At the RPBE level, sulfur at an interstitial site (S_i) in ruthenium monoaluminide in Pm-3m (remark: not checked against measurements; may not be converged with the cell's size) shows a formation energy relative to the most stable S site in the extreme Ru-rich limit, where a native defect has zero formation energy of 2.71 eV, a formation energy relative to the most stable S site in the extreme Al-rich limit, where a native defect has zero formation energy of 1.71 eV and a formation energy above that of the most favorable S site, for chemical potentials at the middle of their allowed range of 2.19 eV. At the DFT (r2SCAN) level, a substitutional sulfur impurity (S_Cu) in copper in Fm-3m (remark: not checked against measurements) shows a site energy of S relative to its most favourable site, E_f − E_f,min of 0.00 eV.